Task: estimate the HSE06 result for F-decorated O vacancy near the interface of amorphous HfO₂ on amorphous InGaZn₄O₇ (at a depth of 0.2 Å in amorphous HfO₂ from interface 1) (remark: one site in one model; the defect moves or rebonds away from this site; a lower structure may be missing; not checked against measurements).
Answer: binding energy (positive if bound) relative to interstitial F 4.1 Å into the amorphous HfO₂, Fermi level at the VBM of amorphous InGaZn₄O₇ -3.73 eV, energy to release F to an interstitial site 4.1 Å into amorphous HfO₂, Fermi level at mid-gap of amorphous InGaZn₄O₇ -1.26 eV and binding energy relative to interstitial F 4.1 Å into amorphous HfO₂, bound positive, Fermi level at the amorphous InGaZn₄O₇ conduction band edge -0.74 eV